Simulation summary

Within EAM (force field), Ti3Co2Cu (P4/mmm) (-3% biaxial strain in the (001) plane) (remark: without LO-TO splitting) is found to have a highest zone-center phonon frequency of 287 cm⁻¹.

Cu2NiSiO4 (P2/m) (+0.8% [001] uniaxial strain) was studied in AM05+U, where its largest spin moment on one atom equals 1.741 μB, its energy relative to the unstrained cell equals 0.412 meV/atom and its uniaxial stress, positive in tension equals 1.890 GPa.

NaCdAs (P-6m2) was studied in HSE06, where its density of states within about 0.2 eV of the Fermi level equals 0.038 states/eV per atom.

YSnSb2 (P4/mmm) was studied in r²SCAN+rVV10, where its density of states within about 0.4 eV of the Fermi level equals 0.468 states/eV per atom.